Simulation summary

compound; space group; theory; result
cubic ordered LiMg0.5Cd0.5; Fm-3m; r²SCAN; intrinsic resistivity at 300 K 8.1 μΩ cm
hexagonal SrYTe2; P63/mmc; a learned potential, which relaxed it where DFT didn't; "volume of the structure optimised with an ML potential alone 31.81 Å3/atom; formation energy ΔEf predicted by a machine-learned interatomic potential (MLIP) for its own relaxed structure -1.708 eV/atom; E_hull (ML potential only, no DFT relaxation) 82 meV per atom"